| crystal | symmetry | theory | result |
|---|---|---|---|
| CsLiFeS2 | #67 | r2SCAN | nearest neighbours (Fe–S) 2.35 Å; nearest neighbours (Li–S) 2.46 Å; nearest neighbours (Cs–S) 3.61 Å |
| Ra3Y4O9 | #155 | r2SCAN | nearest neighbours (Y–O) 2.21 Å; nearest neighbours (Ra–O) 2.83 Å |
| K2TbErSe4 | #10 | r2SCAN+rVV10 | nearest neighbours (Er–Se) 2.85 Å; nearest neighbours (Tb–Se) 2.88 Å; nearest neighbours (K–Se) 3.25 Å |
| Li2Mn(HPO4)(PO4) | #4 | r2SCAN+U | nearest neighbours (H–O) 1.06 Å; nearest neighbours (P–O) 1.51 Å; nearest neighbours (Mn–O) 1.90 Å; nearest neighbours (Li–O) 1.96 Å |